Calculated properties

Task: estimate the rVV10 result for C3H9ISn (space group P21/m).
Answer: volume 13.2 Å^3/atom